formula, space group, system, method, remark, result
rutile VO2, P4_2/mnm, +1.5% uniaxial strain along [110], DFT-r2SCAN, -, average DOS within approximately ±0.2 eV of the Fermi level 0.463 states/eV per atom; spin polarization ratio near the Fermi energy 100 %; highest spin moment of any atom 1.146 Bohr magnetons; total energy per atom referenced to zero strain 2.986 meV/atom; uniaxial tensile stress (negative in compression) 6.755 GPa
ScVFe2C, P4/mmm, -, DFT-PBEsol, doubtful, average DOS within approximately ±0.2 eV of the Fermi level 1.310 states/eV per atom
CoRu3Ni3, Imm2, -, DFT-PBEsol, -, average DOS within approximately ±0.2 eV of the Fermi level 1.392 states/eV per atom; spin polarization ratio near the Fermi energy -15.06 %; highest spin moment of any atom 1.361 Bohr magnetons
YNi4InAl2, R-3m, -, vdW-DF2, -, average DOS within approximately ±0.2 eV of the Fermi level 0.595 states/eV per atom
Co2Pt4Ni3, C2/m, -, BEEF-vdW, -, average DOS within approximately ±0.2 eV of the Fermi level 1.084 states/eV per atom; spin polarization ratio near the Fermi energy -59.40 %; highest spin moment of any atom 1.908 Bohr magnetons
Sr4Li3Sn, Pmm2, -, DFT-r2SCAN, doubtful: the cell isn't fully relaxed, average DOS within approximately ±0.2 eV of the Fermi level 0.780 states/eV per atom
Ba2Au6SiGe, P4mm, -, DFT-PBEsol, -, average DOS within approximately ±0.2 eV of the Fermi level 0.493 states/eV per atom
Au2CuSn4, C2/m, at 1.5 GPa, DFT-r2SCAN, -, average DOS within approximately ±0.2 eV of the Fermi level 0.312 states/eV per atom
W2MoCo3, Pmm2, -1.2% biaxial strain in the (010) plane, HISS, "doubtful: the k-mesh, or the interpolation on it, may be too coarse", average DOS within approximately ±0.2 eV of the Fermi level 0.554 states/eV per atom
MgHfNbAg, P4mm, -, DFT-PBEsol, -, average DOS within approximately ±0.2 eV of the Fermi level 0.719 states/eV per atom; Fermi-surface average of vF 3.693 10⁵ m/s
L11 PtCu, R-3m, -0.5% uniaxial strain along [11-20], r2SCAN+rVV10, -, average DOS within approximately ±0.2 eV of the Fermi level 0.390 states/eV per atom; Fermi-surface average of vF 8.026 10⁵ m/s
Sn3Se4, C2/m, -1% biaxial strain in the (001) plane, WC, -, average DOS within approximately ±0.2 eV of the Fermi level 0.393 states/eV per atom
GdPd2Si2, I4/mmm, -, LDA (VWN), -, average DOS within approximately ±0.2 eV of the Fermi level 0.580 states/eV per atom; spin polarization ratio near the Fermi energy -15.07 %; highest spin moment of any atom 6.939 Bohr magnetons
Co2PtCu2, R-3m, -, DFT-PBEsol, -, average DOS within approximately ±0.2 eV of the Fermi level 0.881 states/eV per atom; spin polarization ratio near the Fermi energy -64.01 %; highest spin moment of any atom 1.706 Bohr magnetons
MoPd7, P-6m2, -, DFT-PBEsol, -, average DOS within approximately ±0.2 eV of the Fermi level 0.903 states/eV per atom; modulus of rigidity (Hill average) 71.32 GPa; Hill-averaged Young's modulus 193.3 GPa; elastic stiffness coefficient c11 331.1 GPa; elastic stiffness coefficient c12 173.7 GPa; elastic stiffness coefficient c13 154.5 GPa
IrCu5Al, R3m, -, DFT-HSE06, doubtful, average DOS within approximately ±0.2 eV of the Fermi level 0.313 states/eV per atom